First-principles data

| crystal | system | theory | remark | γ_surf [J m-2] |
|---|---|---|---|---|
| ferroelectric NaNO₂ | (110) surface plane, 6.1 Å thick film | revTPSS | doubtful: it includes the strain energy of another functional's geometry | 0.08 |
| tetragonal WSi₂ | (101) surface plane, 14.9 Å thick film | LDA | doubtful: it includes the strain energy of another functional's geometry | 2.47 |